Ta-W-Mo compound TaW₃Mo₈ in Immm; DFT-r2SCAN; mean interband ε2 from 800 to 2500 nm 25
thallium zinc nickel fluoride Tl₂ZnNiF₆ in P4/mmm; r²SCAN+U; mean Bader charge (Tl) 0.89 e; mean Bader charge (Zn) 1.52 e; mean Bader charge (Ni) 1.50 e; mean Bader charge (F) -0.80 e
Ba-Cd compound Ba₂Cd in I4/mmm; r²SCAN+rVV10; nearest neighbours (Ba–Cd) 3.60 Å
La-Rh-Sn compound La₂RhSn₄ in Amm2; DFT-r2SCAN; interband ε2 (0.5 eV) 41; interband ε2 (0.75 eV) 36; interband ε2 (1 eV) 20; interband ε2 (1.25 eV) 17; interband ε2 (1.5 eV) 20; interband ε2 (2 eV) 18
Ti-Co-Al compound TiCo₂Al₅ in I4/mmm; DFT-r2SCAN; volume 13.5 Å³ per atom
La-Pt-Al compound LaPt₄Al in Cmmm; DFT-r2SCAN; shear modulus 58.1 GPa; Young's modulus 157 GPa; Poisson ratio 0.35; density 14.3 g/cm³; hydrostatic bulk modulus 171 GPa; universal anisotropy index 1.0
Sr2HgAs2 in Cmc21; r²SCAN+rVV10; electron density of states mass 0.11 m_e; effective density of conduction states at 300 K 8.9e+17 per cm³; distance to the next conduction band 0.73 eV; hole mass 0.34 m_e; hole density of states mass 0.45 m_e; effective density of valence states at 300 K 7.7e+18 per cm³
strontium platinum tin germanide SrPt₂SnGe in P4/nmm; DFT-HSE06; calculated band gap 0.00 eV
barium antimonide Ba₈Sb in I4/mmm, 121Sb Mössbauer resonance; DFT-r2SCAN; isomer shift against InSb (Sb) 0.59 mm/s; quadrupole coupling (Sb) 6.58 mm/s; field gradient Vzz (Sb) -15.0 ×10²¹ V/m²; field gradient's asymmetry (Sb) 0.07
SrCl2·2H2O in C2/c; r²SCAN+rVV10; shear modulus 12.9 GPa; Young's modulus 34.3 GPa; Poisson ratio 0.33; density 2.75 g/cm³; hydrostatic bulk modulus 31.7 GPa; universal anisotropy index 2.1; vs measured: density 2.67 g/cm³
Sr-Cu-In compound SrCuIn₂ in Cmcm; DFT-r2SCAN; unscreened plasma energy of free electrons 4.53 eV; least unscreened plasma energy over polarisations 4.13 eV; lowest plasmon 11.02 eV; sunlight absorbed by an opaque piece 40 %; daylight through a 10 nm film 22 %; width of hyperbolic range 0.00 eV
La-Mg-Pd compound La₃MgPd₁₂ in P4/mmm; DFT-r2SCAN; electrons per atom (filled shells, La 5d) 2.2; band centre from the Fermi level (filled shells, La 5d) -2.93 eV; electrons per atom (filled shells, La 4f) 0.3; band centre from the Fermi level (filled shells, La 4f) -2.36 eV; electrons per atom (filled shells, Pd 4d) 9.3; band centre from the Fermi level (filled shells, Pd 4d) -2.54 eV
Ca-Sn-Bi compound Ca₂SnBi₂ in P6₃/mmc; r²SCAN+rVV10; shear modulus 12.0 GPa; Young's modulus 32.7 GPa; Poisson ratio 0.36; density 6.40 g/cm³; hydrostatic bulk modulus 34.7 GPa; universal anisotropy index 0.70
Y3Pd2PtIn3 in P-62m; DFT-r2SCAN; shear modulus 27.4 GPa; Young's modulus 75.4 GPa; Poisson ratio 0.37; density 8.62 g/cm³; hydrostatic bulk modulus 97.8 GPa; universal anisotropy index 1.2
Y3Ag3Zn8 in Immm; DFT-r2SCAN; interband ε2 (0.5 eV) 86; interband ε2 (0.75 eV) 66; interband ε2 (1 eV) 53; interband ε2 (1.25 eV) 37; interband ε2 (1.5 eV) 27; interband ε2 (2 eV) 16
KAs₄O₆(N₃) in P6/mmm; DFT-r2SCAN; calculated band gap 3.36 eV